First-principles data

r2SCAN run on CoRh2Se4 (Fd-3m) finished: formation energy per atom = -0.40 eV per atom
r2SCAN+SOC run on Ta2AlO6 (P4_2/mnm), (001) face, 8.9 Å film (remark: doubtful: it includes the strain energy of another functional's geometry) finished: surface energy = 2.29 J m⁻²
PBEsol run on Cu2Al, (10-10) film, about 11 Å thick ({211} on the underlying cubic axes) finished: cell length a = 4.108 Å, unit-cell edge length b = 5.033 Å, average nearest-neighbor distance = 2.459 Å, vertical height h between the lowest and highest atoms = 9.283 Å
CHGNet 0.3.0 (machine-learned potential) run on Ti2NbVO8 (Imm2), (010) face, 9.8 Å film finished: surface energy = 0.41 J m⁻²
OFR2 run on Cu3Si (Pm-3m) finished: average DOS within approximately ±0.2 eV of the Fermi level = 0.283 states/eV per atom, mean Fermi speed = 9.849 10⁵ m/s
PBEsol run on Ba2LaRuS5O (I4mm) (remark: not the ground state) finished: average DOS within approximately ±0.4 eV of the Fermi level = 0.619 states/eV per atom, spin polarisation of the electronic states near the Fermi level = 4.01 %, largest on-site spin moment = 0.946 μ_B
HSE06 run on In8P3Sb5 (Cm) finished: computed energy gap between occupied and unoccupied states = 0.000 eV
SevenNet-l3i5 (machine-learned potential) run on CaPb4S5 (Immm), V_Pb^0 center (site 1 of 2), 30-atom cell, from the pure elements finished: E_form = 1.67 eV
rev-vdW-DF2 run on Ga6Te2Se3S (Cm), sheet, 1 layer (remark: doubtful) finished: VBM depth below vacuum = 5.70 eV
r2SCAN run on TiZrCN (R3m), V_Ti^0 center, 28-atom cell finished: average DOS within approximately ±0.4 eV of the Fermi level = 0.195 states/eV per atom
r2SCAN+D3(BJ) run on Hg5SeTe4 (I-4), (100) face, 20.3 Å film finished: computed energy gap = 0.63 eV
PBEsol run on La5Sn2O12 (C2/m), V_Sn^0 center, 38-atom cell finished: average nearest-neighbor outward relaxation at the defect site = 0.571 Å, maximum change in position of a host atom = 2.173 Å